Crystal & Symmetry & Functional & Remark & Result \\
\hline
Cs$_{2}$S$_{4}$SiZn & #70 & r2SCAN+rVV10 & - & distance to the next valence band 0.03 eV \\
MoNi$_{2}$P$_{4}$W & #187 & DFT (r2SCAN) & - & bulk modulus 203 GPa \\
Ag$_{3}$Au$_{2}$Cu$_{2}$ & #65 & DFT (r2SCAN) & - & mean interband ε2 from 800 to 2500 nm 30 \\
Ge$_{2}$LaNbRu & #119 & DFT (r2SCAN) & - & states at the Fermi level per eV per atom of its element (La 5d) 0.38; states at the Fermi level per eV per atom of its element (La 4f) 0.13; states at the Fermi level per eV per atom of its element (Nb 4d) 1.29; states at the Fermi level per eV per atom of its element (Ru 4d) 0.95; states at the Fermi level per eV per atom of its element (Ge 4s) 0.017; states at the Fermi level per eV per atom of its element (Ge 4p) 0.18 \\
Mg$_{3}$N$_{4}$Pu & #13 & hybrid DFT (HSE06) & - & calculated least direct gap 1.79 eV \\
Pt$_{4}$Ru & #87 & DFT (r2SCAN) & - & formation energy 0.01 eV/atom \\
Cu$_{2}$Ge$_{2}$LaMg & #164 & DFT (r2SCAN) & - & plasma frequency 4.44 eV; rms Fermi velocity 6.19 ×10⁵ m/s; resistivity times mean free path 16.6 ×10⁻¹⁶ Ω m²; lowest plasma frequency 4.32 eV; highest plasma frequency 4.67 eV; resistivity times mean free path along best axis 15.2 ×10⁻¹⁶ Ω m² \\
MoCrSi4 & C2/m & DFT (r2SCAN) & - & quadrupole coupling size (Cr) 12.4 MHz; highest NQR line (Cr) 6.55 MHz \\
C₅H₅AgN₂O₄ & #15 & r2SCAN+rVV10 & - & mean electron effective mass 9.60 m_e \\
K$_{4}$Nb$_{3}$O$_{12}$Pa & #229 & DFT (r2SCAN) & - & distance to the next valence band 0.00 eV \\
Eu(NH3)2Br2 & C2/m & r2SCAN+rVV10 & - & mean Bader basin volume (Eu) 21.1 Å³; mean Bader basin volume (N) 19.9 Å³; mean Bader basin volume (H) 4.3 Å³; mean Bader basin volume (Br) 44.4 Å³ \\
Nb$_{4}$PdS$_{8}$ & #194 & DFT (r2SCAN) & - & interband ε2 (0.5 eV) 36; interband ε2 (0.75 eV) 20; interband ε2 (1 eV) 16; interband ε2 (1.25 eV) 6.7; interband ε2 (1.5 eV) 3.5; interband ε2 (2 eV) 4.4 \\
Cu$_{2}$RhSc$_{6}$ & #71 & DFT (r2SCAN) & - & plasma frequency 1.86 eV; rms Fermi velocity 1.88 ×10⁵ m/s; resistivity times mean free path 29.2 ×10⁻¹⁶ Ω m²; lowest plasma frequency 1.67 eV; highest plasma frequency 1.99 eV; resistivity times mean free path along best axis 25.0 ×10⁻¹⁶ Ω m² \\
AgAsPd$_{2}$ & #63 & DFT (r2SCAN) & - & elastic constant (C44) 32.5 GPa; elastic constant (C55) 55.9 GPa; elastic constant (C66) 32.8 GPa \\
Cr$_{9}$O$_{32}$P$_{8}$ & #2 & r2SCAN+U & - & states at the Fermi level 0.25 per eV per atom \\
GaInSn$_{3}$ & #11 & DFT (r2SCAN) & - & formation energy 0.14 eV/atom \\
Zr6Co5Ir & Cmmm & DFT (r2SCAN) & - & magnetisation 0.34 T; spin polarisation at Fermi level 55 % \\
Ba3Pt8Ga & R3m & DFT (r2SCAN) & - & volume 20.6 Å³/atom \\
C$_{16}$H$_{15}$F$_{3}$N$_{2}$S & #2 & r2SCAN+rVV10 & - & mean electron effective mass 14.00 m_e \\
PuRb$_{2}$Te$_{4}$Y & #10 & r2SCAN+rVV10 shifted to the HSE06 gap & - & refractive index at long wavelengths 2.37; electronic permittivity 5.64; refractive index at 589 nm 2.59; birefringence at long wavelengths 0.176; birefringence at 589 nm 0.299; onset of direct absorption at 1 per μm 2.50 eV \\
TiTa4Mn5 & P4/mmm & DFT (r2SCAN) & - & elastic constant (C11) 457 GPa; elastic constant (C12) 127 GPa; elastic constant (C13) 117 GPa; elastic constant (C33) 452 GPa; elastic constant (C44) 73.3 GPa; elastic constant (C66) 82.5 GPa \\
Br$_{6}$K$_{2}$Rb$_{3}$Sr & #12 & r2SCAN+rVV10 & - & volume 39.0 Å³/atom \\
SrNiRuB2 & I-4m2 & DFT (r2SCAN) & - & resistivity times mean free path along worst axis 121 ×10⁻¹⁶ Ω m² \\
CoMn$_{5}$ & #12 & DFT (r2SCAN) & metallic, and in good metals electrons carry most of the heat & bulk over shear modulus 1.35; longitudinal sound speed 5.31 km/s; transverse sound speed 3.24 km/s; mean sound speed 3.58 km/s; Debye temperature 446 K; minimum lattice thermal conductivity 1.1 W/(m K) \\